First-principles data

- Co2ZnSi (Fm-3m): DFT (r2SCAN) average Bader volume of Co 11.1 Å³, average Bader volume of Zn 9.6 Å³, average Bader volume of Si 11.4 Å³
- TlYSn2Br8 (P2/m, no. 10): r2SCAN+rVV10 average Bader volume of Tl 31.3 Å³, average Bader volume of Y 14.9 Å³, average Bader volume of Sn 24.3 Å³, average Bader volume of Br 40.0 Å³
- Sc2(SeO3)3·3H2O (R3c, no. 161): DFT (r2SCAN) average Bader volume of Sc 8.5 Å³, average Bader volume of H 2.0 Å³, average Bader volume of Se 16.6 Å³, average Bader volume of O 16.6 Å³
- CsRb2ZnF6 (P2_1/c, no. 14): DFT (r2SCAN) average Bader volume of Cs 33.8 Å³, average Bader volume of Rb 26.8 Å³, average Bader volume of Zn 7.5 Å³, average Bader volume of F 16.6 Å³
- Ce3Au3Bi4 (I-43d, no. 220): r2SCAN+rVV10 average Bader volume of Ce 22.2 Å³, average Bader volume of Au 25.8 Å³, average Bader volume of Bi 31.6 Å³
- Sr3Fe2ScO9 (P-3m1, no. 164): r2SCAN+U average Bader volume of Sr 15.5 Å³, average Bader volume of Fe 6.5 Å³, average Bader volume of Sc 7.8 Å³, average Bader volume of O 12.3 Å³
- Mo2TeS3 (P3m1): r2SCAN+rVV10 average Bader volume of Mo 13.3 Å³, average Bader volume of Te 26.5 Å³, average Bader volume of S 21.7 Å³
- Cs6MgCl8 (Fm-3m, no. 225): r2SCAN+rVV10 average Bader volume of Cs 38.7 Å³, average Bader volume of Mg 5.9 Å³, average Bader volume of Cl 36.3 Å³
- Cu3PSe3S (Cm, no. 8): DFT (r2SCAN) average Bader volume of Cu 14.5 Å³, average Bader volume of P 15.2 Å³, average Bader volume of Se 25.3 Å³, average Bader volume of S 21.9 Å³
- MoRh4Pt3 (I4/mmm, no. 139): DFT (r2SCAN) average Bader volume of Mo 12.0 Å³, average Bader volume of Rh 13.9 Å³, average Bader volume of Pt 16.1 Å³
- SiBrCl (Cc, no. 9): r2SCAN+rVV10 average Bader volume of Si 12.9 Å³, average Bader volume of Br 41.8 Å³, average Bader volume of Cl 35.8 Å³
- GdVO3 (Pc, no. 7): r2SCAN+U average Bader volume of Gd 15.6 Å³, average Bader volume of V 7.3 Å³, average Bader volume of O 12.4 Å³
- Sc2Pd3Cu (P-3m1, no. 164): DFT (r2SCAN) average Bader volume of Sc 10.2 Å³, average Bader volume of Pd 20.9 Å³, average Bader volume of Cu 13.7 Å³
- Sr8PtIn2 (C2/m, no. 12): DFT (r2SCAN) average Bader volume of Sr 27.3 Å³, average Bader volume of Pt 64.2 Å³, average Bader volume of In 71.0 Å³
- Hf5C4N (Immm, no. 71): DFT (r2SCAN) average Bader volume of Hf 11.0 Å³, average Bader volume of C 13.8 Å³, average Bader volume of N 12.8 Å³
- C4H15N9O12 (P-1, no. 2): r2SCAN+rVV10 average Bader volume of C 8.1 Å³, average Bader volume of H 2.6 Å³, average Bader volume of O 14.7 Å³, average Bader volume of N 10.1 Å³
- YSc2Pt (Immm, no. 71): DFT (r2SCAN) average Bader volume of Y 18.7 Å³, average Bader volume of Sc 16.8 Å³, average Bader volume of Pt 36.0 Å³
- Pt3Ga2S2 (R-3m, no. 166): DFT (r2SCAN) average Bader volume of Pt 18.8 Å³, average Bader volume of Ga 14.0 Å³, average Bader volume of S 18.3 Å³
- La2NiSnN (P2_1/m, no. 11): DFT (r2SCAN) average Bader volume of La 22.9 Å³, average Bader volume of Ni 17.8 Å³, average Bader volume of Sn 36.0 Å³, average Bader volume of N 15.0 Å³
- La8Sb4Te3 (C2/m): r2SCAN+rVV10 average Bader volume of La 28.7 Å³, average Bader volume of Sb 44.8 Å³, average Bader volume of Te 43.4 Å³
- Y4C2O (Imma, no. 74): DFT (r2SCAN) average Bader volume of Y 16.5 Å³, average Bader volume of C 19.7 Å³, average Bader volume of O 15.9 Å³
- Sr2Ni3IrSn4 (P-4m2, no. 115): DFT (r2SCAN) average Bader volume of Sr 18.5 Å³, average Bader volume of Ni 17.7 Å³, average Bader volume of Ir 25.7 Å³, average Bader volume of Sn 23.6 Å³
- K2Ni3F8 (C2/m, no. 12): r2SCAN+U average Bader volume of K 19.6 Å³, average Bader volume of Ni 9.1 Å³, average Bader volume of F 14.8 Å³
- FeCo6Ga (P-6m2): DFT (r2SCAN) average Bader volume of Fe 10.7 Å³, average Bader volume of Co 11.2 Å³, average Bader volume of Ga 11.8 Å³
- Ti3Pd4Al2 (C2/m): DFT (r2SCAN) average Bader volume of Ti 10.8 Å³, average Bader volume of Pd 21.2 Å³, average Bader volume of Al 9.8 Å³
- HfZr3W8 (R3m, no. 160): DFT (r2SCAN) average Bader volume of Hf 14.5 Å³, average Bader volume of Zr 14.2 Å³, average Bader volume of W 20.5 Å³
- Ti3V2B6 (Cmmm, no. 65): DFT (r2SCAN) average Bader volume of Ti 8.6 Å³, average Bader volume of V 10.0 Å³, average Bader volume of B 9.6 Å³
- Ag2Pd(SO4)2 (P-1, no. 2): DFT (r2SCAN) average Bader volume of Ag 20.0 Å³, average Bader volume of Pd 18.7 Å³, average Bader volume of S 3.6 Å³, average Bader volume of O 14.3 Å³
- cubic double perovskite Ba2CaMoO6: DFT (r2SCAN) average Bader volume of Ba 23.1 Å³, average Bader volume of Ca 10.7 Å³, average Bader volume of Mo 8.2 Å³, average Bader volume of O 13.8 Å³
- manganese tetrathiomolybdate (Cmm2, no. 35): r2SCAN+rVV10 average Bader volume of Mn 9.2 Å³, average Bader volume of Mo 12.3 Å³, average Bader volume of S 21.2 Å³
- PtCu14Zn (Amm2, no. 38): DFT (r2SCAN) average Bader volume of Pt 17.6 Å³, average Bader volume of Cu 11.5 Å³, average Bader volume of Zn 11.0 Å³
- Bi2MgPtO6 (P2_1/c, no. 14): DFT (r2SCAN) average Bader volume of Bi 17.4 Å³, average Bader volume of Mg 4.7 Å³, average Bader volume of Pt 12.2 Å³, average Bader volume of O 12.3 Å³